First-principles data

compound	symmetry	system	functional	remark	result
Ta2Si	I4/mcm	freestanding NW (wire axis ∥ [110], D = 0.84 nm), longitudinal transport at 300 K, one 30-atom Ta20Si10 unit per period	PBEsol on rescaled r2SCAN geometries	not checked against measurements; partly reconstructed from the ideal cut	conductance in the ballistic limit 2.18 G₀; G_ballistic/A 0.309 ×10¹⁵ S/m²; ballistic conductance per unit area relative to bulk 0.793; relative conductivity σ/σ_bulk (constant-τ approximation, same τ for both) 0.398; majority-spin fraction of the ballistic conductance 58 %
HfSi2	Cmcm	freestanding NW (wire axis ∥ [001], D = 0.92 nm), longitudinal transport at 300 K, one 15-atom Hf5Si10 unit per period	PBEsol on rescaled r2SCAN geometries	not checked against measurements; partly reconstructed from the ideal cut	ballistic conductance G with a rigid -0.2 eV shift of the Fermi level 3.64 G₀; ballistic conductance G with a rigid -0.1 eV shift of the Fermi level 3.02 G₀; ballistic conductance G with a rigid +0.1 eV shift of the Fermi level 2.72 G₀; ballistic conductance G with a rigid +0.2 eV shift of the Fermi level 2.73 G₀
ZrSi2	Cmcm	freestanding NW (wire axis ∥ [001], D = 0.93 nm), longitudinal transport at 300 K, one 15-atom Zr5Si10 unit per period	RPBE on rescaled r2SCAN geometries	not checked against measurements; partly reconstructed from the ideal cut; very sensitive to the Fermi level	conductance in the ballistic limit 2.26 G₀; G_ballistic/A 0.252 ×10¹⁵ S/m²; ballistic conductance per unit area relative to bulk 0.662; relative conductivity σ/σ_bulk (constant-τ approximation, same τ for both) 0.464; majority-spin fraction of the ballistic conductance 51 %
NbP	I41md	freestanding NW (wire axis ∥ [100], D = 1.71 nm), longitudinal transport at 300 K, one 48-atom Nb24P24 unit per period	r²SCAN	not checked against measurements; magnetic here, unlike the bulk, perhaps spuriously	conductance in the ballistic limit 6.14 G₀; G_ballistic/A 0.206 ×10¹⁵ S/m²; ballistic conductance per unit area relative to bulk 3.42; relative conductivity σ/σ_bulk (constant-τ approximation, same τ for both) 1.19; majority-spin fraction of the ballistic conductance 52 %